PW91 predicts that GeWO5 (space group I4mm) (remark: doubtful) has a direction-averaged hole mass mh (harmonic mean) of 1.498 m_0.